Computed values

Formula  Symmetry  Case  Method  Remark  Result
trigonal WTa2Mo6  P-31m  -  MS1  -  D(E) averaged from about 0.2 eV below to about 0.2 eV above EF 0.460 states/eV per atom
orthorhombic Ti2Si3  Fdd2  -  vdW-DF2  -  D(E) averaged from about 0.2 eV below to about 0.2 eV above EF 0.608 states/eV per atom
cubic Hf3Sn  Pm-3n  in the Nb3Sn lattice  HSE06  -  D(E) averaged from about 0.2 eV below to about 0.2 eV above EF 0.824 states/eV per atom
NaCl-type gallium telluride  -  -  PBEsol  -  D(E) averaged from about 0.2 eV below to about 0.2 eV above EF 0.398 states/eV per atom; average Fermi velocity 11.49 10⁵ m/s
Ta2CN  P3m1  -  optB88-vdW  -  D(E) averaged from about 0.2 eV below to about 0.2 eV above EF 0.594 states/eV per atom; average Fermi velocity 3.447 10⁵ m/s
trigonal Ir3Si2  P-3m1  -  WC  -  D(E) averaged from about 0.2 eV below to about 0.2 eV above EF 0.206 states/eV per atom
orthorhombic RuIr3  Pmmm  -  r2SCAN  -  D(E) averaged from about 0.2 eV below to about 0.2 eV above EF 0.919 states/eV per atom; G_VRH 245.1 GPa; Young's modulus (Voigt–Reuss–Hill average) 602.3 GPa; Hill-averaged Poisson ratio 0.229; polycrystalline longitudinal sound velocity 5.910 km s⁻¹; polycrystalline transverse sound velocity 3.505 km s⁻¹
monoclinic PtSeTe  C2/m  -  r2SCAN+SOC  -  D(E) averaged from about 0.2 eV below to about 0.2 eV above EF 0.344 states/eV per atom
tetragonal Sc3Rh2Ag  P4/mmm  -  HSE06  doubtful  D(E) averaged from about 0.2 eV below to about 0.2 eV above EF 0.293 states/eV per atom
monoclinic ordered PtSSe0.5Te0.5  Pm  [010]–[100] shear strain: +1.5%  HSE06+D3(BJ)  -  D(E) averaged from about 0.2 eV below to about 0.2 eV above EF 0.115 states/eV per atom; strain energy Es 0.904 meV per atom; σ_shear 1.015 GPa
tetragonal MoNi2Si2  P4/mbm  -  LAK  -  D(E) averaged from about 0.2 eV below to about 0.2 eV above EF 0.132 states/eV per atom
hexagonal Zr2AgZn6  P6/mmm  -  r2SCAN  -  D(E) averaged from about 0.2 eV below to about 0.2 eV above EF 0.566 states/eV per atom
Zr2Ge  I4/mcm  -  LDA  -  D(E) averaged from about 0.2 eV below to about 0.2 eV above EF 0.507 states/eV per atom; G_VRH 92.25 GPa; Young's modulus (Voigt–Reuss–Hill average) 225.3 GPa; C11 237.0 GPa; C12 73.06 GPa; C13 86.34 GPa
rhombohedral La2BiAs  R-3m  -  HSE06  -  D(E) averaged from about 0.2 eV below to about 0.2 eV above EF 0.096 states/eV per atom
tetragonal TaZnAl2  I-4m2  in the WZnAl2 lattice  PBEsol  -  D(E) averaged from about 0.2 eV below to about 0.2 eV above EF 0.347 states/eV per atom; average Fermi velocity 5.376 10⁵ m/s; orientationally averaged unscreened plasma frequency 4.449 eV; ħω_p,ab 4.428 eV; Drude ħω_p (c-axis component) 4.492 eV; (ρλ)_avg over directions 14.69 10⁻¹⁶ Ω m²
tetragonal Ru2Ga3  I4/mmm  -  PBEsol+SOC  -  D(E) averaged from about 0.2 eV below to about 0.2 eV above EF 0.463 states/eV per atom
trigonal Hf2ZrVN4  P3m1  -  r2SCAN+SOC  -  D(E) averaged from about 0.2 eV below to about 0.2 eV above EF 0.475 states/eV per atom
In5N3Sb2  R-3m  on the lattice of In5N3As2  HSE06  -  D(E) averaged from about 0.2 eV below to about 0.2 eV above EF 0.217 states/eV per atom
La2FeNiO6  R-3  -  r2SCAN  -  D(E) averaged from about 0.2 eV below to about 0.2 eV above EF 0.102 states/eV per atom; spin polarization around the Fermi energy 99.93 %; largest local magnetic moment (spin contribution) 3.673 μB
rhombohedral In5N2AsSb2  R3m  -  LDA  -  D(E) averaged from about 0.2 eV below to about 0.2 eV above EF 0.205 states/eV per atom
trigonal Nb2Ru4Mo3  P-3m1  -  HSE06  -  D(E) averaged from about 0.2 eV below to about 0.2 eV above EF 0.662 states/eV per atom
tetragonal Hf3Pd  P4/mmm  -  r2SCAN  -  D(E) averaged from about 0.2 eV below to about 0.2 eV above EF 0.903 states/eV per atom; average Fermi velocity 3.148 10⁵ m/s; orientationally averaged unscreened plasma frequency 3.921 eV; ħω_p,ab 4.005 eV; Drude ħω_p (c-axis component) 3.746 eV; (ρλ)_avg over directions 12.68 10⁻¹⁶ Ω m²
tetragonal Au8Sn  I4/mmm  in the Pt8Sn lattice  AM05  doubtful  D(E) averaged from about 0.2 eV below to about 0.2 eV above EF 0.270 states/eV per atom
tetragonal Ni2AgIn  P4/mmm  -  r2SCAN  -  D(E) averaged from about 0.2 eV below to about 0.2 eV above EF 0.297 states/eV per atom